Calculated properties

When Hf4SrN6 (space group Cmcm, no. 63) is calculated with r2SCAN, the r2SCAN gap without the coupling is 0.88 eV.
When C15H12N2O3 (space group P21, no. 4) is calculated with r2SCAN, the r2SCAN gap without the coupling is 3.66 eV.
When C16H16ClNO3S (space group P21, no. 4) is calculated with r2SCAN, the r2SCAN gap without the coupling is 3.22 eV.
When Au3K2RbSb2 (space group R-3m, no. 166) is calculated with r2SCAN, the r2SCAN gap without the coupling is 1.17 eV.
We ran r2SCAN on MgRbCs2I5 (space group Immm, no. 71) and found that its r2SCAN gap without the coupling is 3.72 eV.
When AcGeSbO6 (space group P-31c, no. 163) is calculated with r2SCAN, the r2SCAN gap without the coupling is 4.14 eV.
When ZnHgMg2S4 (space group I-42m, no. 121) is calculated with r2SCAN, the r2SCAN gap without the coupling is 2.19 eV.
When PaCs2SI5 (space group I4mm, no. 107) is calculated with r2SCAN, the r2SCAN gap without the coupling is 1.87 eV.
We ran r2SCAN on Ba2SrP2O8 (space group R-3m, no. 166) and found that its r2SCAN gap without the coupling is 6.12 eV.
When ZrAg2Cs2Te4 (space group C222, no. 21) is calculated with r2SCAN, the r2SCAN gap without the coupling is 1.62 eV.
When TlAsTe2 (space group R3m, no. 160) is calculated with r2SCAN, the r2SCAN gap without the coupling is 0.34 eV. Measurements on TlAsTe2 (amorphous) find an optical gap of 0.62 eV (300 K).
When BiSiF7 (space group P21, no. 4) is calculated with r2SCAN, the r2SCAN gap without the coupling is 6.17 eV.
We ran r2SCAN on CeNaRbCl6 (space group P-31c, no. 163) and found that its r2SCAN gap without the coupling is 1.97 eV.
When ZnSr2SbP (space group P21/m, no. 11) is calculated with r2SCAN, the r2SCAN gap without the coupling is 0.70 eV.
We ran r2SCAN on Tl3Na2Br5 (space group C2/m, no. 12) and found that its r2SCAN gap without the coupling is 2.79 eV.
We ran r2SCAN on Mo4Bi2LiRbO16 (space group C2/c, no. 15) and found that its r2SCAN gap without the coupling is 3.17 eV.
We ran r2SCAN on TiCsSe2S (space group P-1, no. 2) and found that its r2SCAN gap without the coupling is 1.05 eV.
When PdSCl2 (space group P-1) is calculated with r2SCAN, the r2SCAN gap without the coupling is 1.59 eV.
We ran r2SCAN on Rb6H5I (space group C2/m) and found that its r2SCAN gap without the coupling is 3.89 eV.
When BaLaAuTe2S (space group Cmcm) is calculated with r2SCAN, the r2SCAN gap without the coupling is 1.12 eV.
When Sr(OH)I (space group Pnma) is calculated with r2SCAN, the r2SCAN gap without the coupling is 4.54 eV.
We ran r2SCAN on LiGeBO4 (space group I-4) and found that its r2SCAN gap without the coupling is 5.51 eV.
We ran r2SCAN on Ba2SbO2SBr (space group P21/m, no. 11) and found that its r2SCAN gap without the coupling is 3.02 eV.
We ran r2SCAN on TlAtO3 (space group R3m, no. 160) and found that its r2SCAN gap without the coupling is 2.01 eV.
We ran r2SCAN on ZnSiSb2 (space group I-42d) and found that its r2SCAN gap without the coupling is 0.85 eV.
When AuInZrS3 (space group Cmcm) is calculated with r2SCAN, the r2SCAN gap without the coupling is 0.26 eV.
We ran r2SCAN on Na3NpO4(OH)2·6H2O (space group C2/c, no. 15) and found that its r2SCAN gap without the coupling is 1.81 eV.
When CsCuO (space group Cmcm) is calculated with r2SCAN, the r2SCAN gap without the coupling is 1.25 eV.
We ran r2SCAN on C13H15ClO (space group P-1, no. 2) and found that its r2SCAN gap without the coupling is 2.69 eV.
When KBe2PH2 (space group Cmcm) is calculated with r2SCAN, the r2SCAN gap without the coupling is 2.92 eV.
When CdKCsH4 (space group Cmcm, no. 63) is calculated with r2SCAN, the r2SCAN gap without the coupling is 3.16 eV.
We ran r2SCAN on C18H13Br3N2O (space group P-1, no. 2) and found that its r2SCAN gap without the coupling is 2.52 eV.